Calculated properties

InGaZnO4 in a low-density amorphous state at 4.75 g/cm³, O atom (bonded to 1 In, 1 Ga and 1 Zn; 3.66 Å from the defect) at interstitial H (charge -1; as a hydroxyl; nearest metals Ga at 2.4 Å, Zn at 2.6 Å, In at 2.8 Å, Zn at 3.3 Å and Zn at 3.4 Å) / DFT-r2SCAN (remark: not checked against measurements; a learned potential made the glass; metals trap two of the electrons, and in HSE06 such forms are almost never as stable as charge +1; includes a lasting rearrangement of the glass; without the cell's charged background, about 0.2 eV higher per unit of positive charge; with the core hole its sign may differ) / ΔE_B(O 1s, initial state) with respect to the pristine-film O average -0.21 eV / O 1s binding energy shift in the initial-state approximation, relative to the same atom without the defect 0.02 eV
noncrystalline SiO2 surface with 4.1 OH per 100 Å², etch step (*O)3SiF + CHF3(g) → (*O)2SiF2 + *OCHF2 (CHF3 breaking the Si-O back bond), central Si with r(Si–F) = 1.58 Å and r(Si–O) = 1.60, 1.61, 1.63 Å before reaction, scissile bond 1.63 Å, A_cell = 1.45 nm² / transition-state theory on HSE06-D3(BJ)//r2SCAN+rVV10 with a ωB97M-V cluster correction (remark: r2SCAN+rVV10 missed its lab check on barriers; one patch of a glass that a learned potential made; one site of one small amorphous model; the reference surface relaxed to a lower form; the saddle may be that of another motion; the surface is metastable, as it has a lower form) / log₁₀ of the barrier-crossing rate (s⁻¹ per free site) from the gas phase at 25 °C and 1 Torr -33.3 / log₁₀ of the barrier-crossing rate (s⁻¹ per free site) from the gas phase at 250 °C and 1 Torr -18.3 / log₁₀ of the barrier-crossing rate (s⁻¹ per free site) from the gas phase at 600 °C and 1 Torr -10.2 / log10 k (k in s⁻¹, reaction from the adsorbed state, 25 °C) -26.9 / log10 k (k in s⁻¹, reaction from the adsorbed state, 250 °C) -10.2 / log10 k (k in s⁻¹, reaction from the adsorbed state, 600 °C) -1.3